Computed values

## Cu2V2O7 [Fdd2], (310) surface
r2SCAN meta-GGA results
remark: perhaps lowered by a distortion
surface formation energy: 0.57 J m-2

## cubic perovskite caesium magnesium fluoride(110) slab
r2SCAN+rVV10 results
surface formation energy: 0.59 J m-2

## monoclinic CuMg₂₃Cd₇GaO₃₂(001) slab [Cm]
r2SCAN meta-GGA results
remark: may be polar
surface formation energy: 1.52 J m-2

## rhombohedral Ni₃Ga₂Si₃(101̄4) slab [R3̄m], nonmagnetic calculation
r2SCAN meta-GGA results
surface formation energy: 1.22 J m-2